Calculated properties

| formula | system | theory | carbon-hydrogen distance in the activated complex (bond being broken) [Å] | magnitude of the imaginary frequency at the transition state in the rigid-slab approximation [cm-1] | net charge on the adsorbate at the saddle point (Bader partitioning) [e] | zero-point energy correction to the forward activation energy [eV] |
|---|---|---|---|---|---|---|
| reaction Ru(PhEt)* → Ru(cyclo[C(CHCH3)CHCHCHCHCH])* + H* on Ru(10-11) | PhEt: ethylbenzene | rev-vdW-DF2 | 1.55 | 911 | 0.00 | -0.18 |